Computed values

HfZrO4 (#7), Al_Zr–W_Hf pair, polar orthorhombic phase, Hf and Zr in alternate (001) planes, charge 0, spin 1/2, about C1 symmetry, nucleus: Hf with 7 O at 2.06 to 2.30 Å, 3.44 Å from the atom with the most spin by HSE06 (remark: hardly checked against measurements for such a metal; the isotropic part lacks core polarization) -> isotropic hyperfine coupling constant of ¹⁷⁷Hf 16.5 MHz, ¹⁷⁷Hf dipolar HFC A_dip (A∥ = A_iso + 2A_dip) 0.90 MHz
monoclinic HfO2, C_O–Sc_Hf pair, charge +2, spin 1/2, on the O site with 3 Hf at a mean 2.08 Å, about C1 symmetry, nucleus: Hf with 6 O at 2.07 to 2.20 Å and 1 C at 2.29 Å, 2.29 Å from the atom with the most spin by PBEsol on HSE06 geometries (remark: the isotropic part lacks core polarization) -> isotropic hyperfine coupling constant of ¹⁷⁷Hf 30.3 MHz, ¹⁷⁷Hf dipolar HFC A_dip (A∥ = A_iso + 2A_dip) 11.2 MHz
HfSiO4 (#141), N_O–N_O pair, charge -1, spin 1/2, about C1 symmetry, nucleus: Hf with 7 O at 2.10 to 2.34 Å and 1 N at 2.19 Å, 4.74 Å from the atom with the most spin by r2SCAN on HSE06 geometries (remark: this charge is never the stable one; the isotropic part lacks core polarization) -> isotropic hyperfine coupling constant of ¹⁷⁷Hf 18.4 MHz, ¹⁷⁷Hf dipolar HFC A_dip (A∥ = A_iso + 2A_dip) 2.08 MHz